First-principles data

We ran PBEsol on GdVO4 (P4/nbm) (-2% uniaxial strain along [110]) and found that its magnetic moment per atom is 1.17 μB per atom.
When W₂Re₂S₇Se (#156) is calculated with HSE06+D3(BJ), the computed band-gap energy is 0.00 eV.
We ran r2SCAN on Ge₃Si₄C₇ (#160) and found that its formation energy is -0.05 eV/atom.
When half-Heusler TiCoAs (#216) is calculated with PBEsol, the static refractive index n(0) averaged over directions is 4.356 and the optical anisotropy Δn (ne − no) is 0.000.